## titanium mononitride [Fm-3m], (100) cleavage through a layer of substitutional Zr on Ti sites, 2.79 Zr/nm² (1 per 4 in-plane primitive cells), charge-neutral cell, cleaved between planes 2.12 Å apart, Ti and N in the outermost layer of both faces
DFT (r2SCAN) results
rigid decohesion energy at an opening of 0.25 Å: 0.446 J/m²
rigid decohesion energy at an opening of 0.38 Å: 0.824 J/m²
rigid decohesion energy at an opening of 0.45 Å: 1.032 J/m²
rigid decohesion energy at an opening of 0.65 Å: 1.586 J/m²
rigid decohesion energy at an opening of 0.9 Å: 2.136 J/m²
rigid decohesion energy at an opening of 1.4 Å: 2.751 J/m²

## WO2Cl2 adsorbed on Si-terminated tetragonal WSi2(112) precovered with 14.5 Si per nm², 1.24 nm² cell
r2SCAN+rVV10//rev-vdW-DF2 results
remark: the same calculation in rev-vdW-DF2 missed its lab check on clean surfaces; the surface itself rearranges; the search may have missed a lower arrangement of the layer
E_ads (negative if bound): -2.48 eV

## bare Si0.5Ge0.5(100), with buckled dimers (p(2×2)), surface Si atom (bonded to Si and 2 Ge, and to N of the adsorbate; 0.4 Å below the adsorbate-free surface's top heavy atom) beside reacted trisilylamine (split into SiH3 (on Ge) and H6NSi2 (on Si)), coverage 0.82 per nm²
r2SCAN+rVV10 results
remark: one random arrangement of the alloy; other products may be lower
Si–Si bond length: 2.36 angstrom
shortest Si-Ge bond distance: 2.42 angstrom
longest Si–Ge bond length: 2.47 angstrom
d(Si–N_ads): 1.75 angstrom

## non-crystalline Ga-Zn oxide of metal composition Ga:Zn = 1:5, Zn atom (with a share of the trapped electrons; neighbours O at 1.95, 1.99 and 2.04 Å; nearest metal Zn at 2.41 Å; 1.83 Å from the defect) at an O vacancy holding one H (charge -1; as H on metal; the missing O was bonded to 4 Zn; nearest metals Zn at 1.6 Å, Zn at 1.8 Å, Zn at 1.8 Å, Zn at 2.5 Å and Zn at 3.4 Å)
r2SCAN ΔSCF results
remark: not checked against measurements; a learned potential made the glass; metals trap two of the electrons, and in HSE06 such forms are almost never as stable as charge +1; without the cell's charged background, about 0.2 eV higher per unit of positive charge
ΔBE(Zn 2p) relative to the Zn mean in the defect-free film: -0.21 eV

## thermal ALD of Mo on Mo(110) from MoO2(acac)2, then O2, then CH3OH, doses: 10 Pa for 2 s then 100 Pa for 10 s then 100 Pa for 10 s, with 5 s purges, acac: acetylacetonate
a mean-field microkinetic model on r2SCAN+rVV10//rev-vdW-DF2 (worse than guessing on published processes) results
remark: this model missed its lab check; the model has no sink for the precursor's carbon, so any that stays limits growth; saturation is unsure, as dense layers rebuild the surface; no growth of Mo, with solid C favoured; that may be false, as this functional puts deposition too far uphill
net growth per cycle of molybdenum at a deposition temperature of 100 °C: 0.00 atoms/nm²

## the reaction Ti(N(CH3)2)2Cl2* → Ti(N(CH3)2)Cl2* + N(CH3)2* on Al-terminated γ-TiAl(110) precovered with 17.5 Al per nm², 1.37 nm² cell
RPBE//rev-vdW-DF2 results
remark: the reactant is unbound in this method, so this means little
intrinsic activation energy of the surface step, from the adsorbed reactant: 0.25 eV

## Cl-substituted anatase TiO2 (I41/amd) ([Cl] = 1.8×10²¹ cm⁻³, 3.12% of O sites), periodic array of neutral dopants, undoped r2SCAN lattice, site symmetry m, no SOC
HSE06 on r2SCAN geometries results
remark: not checked against measurements
impurity scattering potential for electrons (rms matrix element times cell volume) at q = 0.66 Å⁻¹ and 0.12 eV from the conduction band edge: 35 eV Å³

## reactant complex of the gas-phase oxidative addition Ir(hfac)(CO) + HI → IrH(hfac)I(CO), singlet; hfac: hexafluoroacetylacetonate
ωB97X-D3(BJ) results
molar entropy at 298 K and 1 bar referenced to the isolated reactants: -138.5 J/(mol K)
sum of Hirshfeld charges on the atoms of the first reactant: -0.31 e